First-principles data

compound  space group  theory  volume [Å^3/atom]
monoclinic CoFr₃O₃  P2₁/m, No. 11  r²SCAN+U+rVV10  26